According to r2SCAN-L, tetragonal TaCuGa2 (space group P4/mmm) has an average DOS within approximately ±0.2 eV of the Fermi level of 0.214 states/eV per atom and an average vF of 7.866 10⁵ m/s. At the DFT (LDA) level, orthorhombic Pb4ZnS4Te (space group Imm2) (remark: without LO-TO splitting) shows a highest Γ-point phonon frequency of 265 cm-1. According to PET-OMAD-S (machine-learned potential), SrPdO3 (space group C2/m) (+1% biaxial strain in the (010) plane) has a strain energy of 1.871 meV atom⁻¹ and an average in-plane normal stress (+ tensile, − compressive) of 2.154 GPa. According to bond-order (force field), wurtzite GaAs (space group P63mc) (-0.5% (11-20) biaxial strain) has a strain energy of 0.523 meV atom⁻¹ and an average in-plane normal stress (+ tensile, − compressive) of -0.732 GPa. According to hybrid DFT (HSE06), MoB (space group I41/amd) (+1.6% biaxial strain in the (100) plane, other dimensions held) has an average DOS within approximately ±0.2 eV of the Fermi level of 0.268 states/eV per atom, a strain energy of 12.81 meV atom⁻¹ and an average in-plane normal stress (+ tensile, − compressive) of 12.20 GPa. According to DFT (r2SCAN), NbSi4C5 (space group I-4) has a formation energy of -0.1 eV atom⁻¹. At the PBEsol+DMFT level, tetragonal Fe8SbAs3 (space group I4mm) shows a largest persistent d-electron local moment in the paramagnet of 2.510 μB and an instantaneous d-shell moment (maximum over sites) of 2.735 μB. At the DFT-PBEsol level, rhombohedral Cd2Sc3InO8 (space group R-3m) (remark: without LO-TO splitting) shows a highest Γ-point phonon frequency of 612 cm-1. At the DFT-PBEsol level, In3BP4 (space group P-4m2) shows a calculated electronic band gap of 0.2 eV. According to rev-vdW-DF2, tetragonal Sc2O2BrI (space group P4mm) (remark: doubtful) has a calculated minimum direct energy gap of 2.631 eV. According to MACE-MPA-0 (machine-learned potential), rhombohedral Sc2SiSe (space group R-3m) has a formation energy of -1.2 eV atom⁻¹. At the AM05 level, tetragonal NbVN (space group P4/nmm) shows a formation energy of -1.0 eV atom⁻¹. At the r2SCAN+SOC level, tetragonal Co3GeAl2 (space group P4/mmm) shows an average DOS within approximately ±0.2 eV of the Fermi level of 0.338 states/eV per atom, a largest single-site spin moment (m_max) of 0.715 μB and a max. abs. orbital moment on a single atom of 0.017 μB. At the SevenNet-l3i5 (machine-learned potential) level, monoclinic Lu2InSn3O6 (space group C2/m) (remark: without LO-TO splitting) shows a highest Γ-point phonon frequency of 476 cm-1. According to MACE-MPA-0 (machine-learned potential), rhombohedral HgZn2S3 (space group R3m) has a formation energy of -0.6 eV atom⁻¹. At the LAK level, tetragonal MgTi2Mo (space group P4/mmm) shows an atomic volume of 18 Å³/atom.